Simulation summary

Crystal; Symmetry; Functional; Result
Ga₃Co₂Nd; Cmcm; DFT-r2SCAN; "density ρ 7.94 g cm⁻³; formation energy with respect to competing phases 43 meV atom⁻¹; DOS(EF) 0.31 per eV per atom"
FeVTe2; P21/c; DFT-r2SCAN; "density ρ 5.98 g cm⁻³; formation energy with respect to competing phases 29 meV atom⁻¹; cohesive energy (E_coh) 3.85 eV atom⁻¹"
Ag4HgGa3(SO4)8; C2/m; r2SCANh; "density ρ 4.38 g cm⁻³; formation energy with respect to competing phases 25 meV atom⁻¹"
Hf₄LiN₅; I4/m; DFT-r2SCAN; "density ρ 11.68 g cm⁻³; cohesive energy (E_coh) 6.95 eV atom⁻¹; DOS(EF) 0.189 per eV per atom"